Computed values

Q: What does MACE-MPA-0 (machine-learned potential) give for the CuPt-ordered InGaSb2(11-20) surface (thickness t = 6.7 Å)?
A: The surface energy is 0.39 J/m².

Task: estimate the r2SCAN+rVV10 result for the Na4IrO4(001) surface (I4/m) (thickness t = 9.4 Å) (remark: doubtful: it includes the strain energy of another functional's geometry).
Answer: surface energy 0.68 J/m²

Experiment gives the (001) surface of KCl (Fm-3m) a surface energy of 0.11 J/m² (single crystal, (001) face, 298 K, in air, cleavage).
Q: What does GGA-PBEsol give for the KCl(001) surface (thickness t = 15.6 Å)?
A: The surface energy is 0.13 J/m².

Task: estimate the PET-MAD-S 1.6 (machine-learned potential) result for the Zn2SeTe(11-20) surface (P3m1) (thickness t = 4.1 Å).
Answer: surface energy 0.28 J/m²